crystal  case  functional  remark  result
clean (111) facet of Cu  reaction [C5H7O2]* + CoCp(CO)2 → [C5H7O2]Co(C5H5)(CO)* + CO (CoCp(CO)2 = dicarbonyl(cyclopentadienyl)cobalt) at a full inhibitor layer of acetylacetone (enol) (bound by Hacac → C5H7O2* + ½ H2; 2.7 per nm²), 10 Pa gas pressure, 1.48 nm² cell  transition-state theory on rev-vdW-DF2//r²SCAN+rVV10  not checked against measurements; a higher saddle may lie on the way; no saddle was found; the products lie above the transition state; with estimated vibrations  log10 of the net rate per site in s⁻¹, ignoring competing reactions (150 °C) -20.0; log10 of the net rate per site in s⁻¹, ignoring competing reactions (250 °C) -15.9; log10 of the net rate per site in s⁻¹, ignoring competing reactions (350 °C) -13.1
OH-covered m-HfO2(-111) (terminal hydroxyls: 2.3 nm⁻², bridging hydroxyls: 2.3 nm⁻²)  reaction [C6H6N]* + Ru(EtCp)2 → EtCp* + [C6H6N]Ru(EtCp) (Ru(EtCp)2 = bis(ethylcyclopentadienyl)ruthenium) at a full inhibitor layer of aniline (bound by aniline + OH* → C6H6N* + H2O; 4.6 per nm²), less one molecule per cell,, 10 Pa gas pressure, 1.31 nm² cell  transition-state theory on ωB97M-V//r²SCAN+rVV10  not checked against measurements; from a constrained structure, not a true saddle; the final products' energy is unknown; with estimated vibrations  log10 of the net rate per site in s⁻¹, ignoring competing reactions (150 °C) -68.1; log10 of the net rate per site in s⁻¹, ignoring competing reactions (250 °C) -55.4; log10 of the net rate per site in s⁻¹, ignoring competing reactions (350 °C) -46.6
dried amorphous SiO2, with strained, exposed Si and 1.4 free OH per nm²  reaction O-H* + Hf(NEtMe)4 → O-Hf(NEtMe)3* + HNEtMe (Hf(NEtMe)4 = tetrakis(ethylmethylamido)hafnium), 1.45 nm² cell, gas at 10 Pa  transition-state theory on HSE06-D3(BJ)//r²SCAN+rVV10  r2SCAN+rVV10 missed its lab check on sticking probabilities; no saddle was found; one patch of a glass that a learned potential made; the path is probably at a poor site; the slab has a lower form  log10 of the net rate per site in s⁻¹, ignoring competing reactions (150 °C) -0.4; log10 of the net rate per site in s⁻¹, ignoring competing reactions (250 °C) 2.8; log10 of the net rate per site in s⁻¹, ignoring competing reactions (350 °C) 4.0; log10 of the net rate per site in s⁻¹, ignoring competing reactions (450 °C) 4.0
clean (110) facet of W  reaction SiH3(NiPr2) → SiH2(NiPr2)* + H* (SiH3(NiPr2) = (diisopropylamino)silane) at a full inhibitor layer of butanethiol (bound by BuSH → C4H9S* + ½ H2; 6.1 per nm²), less one molecule per cell,, 10 Pa gas pressure, 1.48 nm² cell  transition-state theory on rev-vdW-DF2//r²SCAN+rVV10  not checked against measurements; assumes that the H is carried off; from a constrained structure, not a true saddle; the reference layer relaxed to a lower form; the top may be a constrained point on the way into the layer; with estimated vibrations  log10 of the net rate per site in s⁻¹, ignoring competing reactions (150 °C) -12.7; log10 of the net rate per site in s⁻¹, ignoring competing reactions (250 °C) -10.6; log10 of the net rate per site in s⁻¹, ignoring competing reactions (350 °C) -9.1
bare Ru(0001)  reaction CoCp2 → C10H9Co* + H* (by C-H scission; CoCp2 = bis(cyclopentadienyl)cobalt) at a full inhibitor layer of acetic acid (bound by AcOH → C2H3O2* + ½ H2; 7.6 per nm²), 1.57 nm² cell, gas at 10 Pa  transition-state theory on optB88-vdW//r²SCAN+rVV10  not checked against measurements; from a constrained structure, not a true saddle; the final products' energy is unknown; the inhibitors move aside, over an unknown barrier; with estimated vibrations  log10 of the net rate per site in s⁻¹, ignoring competing reactions (150 °C) -61.6; log10 of the net rate per site in s⁻¹, ignoring competing reactions (250 °C) -50.0; log10 of the net rate per site in s⁻¹, ignoring competing reactions (350 °C) -42.1
TiN(100) (clean surface)  reaction [C4H7O2]* + MoCl5 → Cl* + [C4H7O2]MoCl4* at a full inhibitor layer of butanoic acid (bound by nPrCOOH → C4H7O2* + ½ H2; 5.6 per nm²), 10 Pa gas pressure, 1.78 nm² cell  transition-state theory on optB88-vdW//r²SCAN+rVV10  not checked against measurements; each molecule is taken to wait as the bound ion; from a constrained structure, not a true saddle; the adsorbed precursor is ionized, so this holds only at about one per cell; the final products' energy is unknown; with estimated vibrations  log10 of the net rate per site in s⁻¹, ignoring competing reactions (250 °C) -24.5; log10 of the net rate per site in s⁻¹, ignoring competing reactions (400 °C) -18.4; log10 of the net rate per site in s⁻¹, ignoring competing reactions (550 °C) -15.4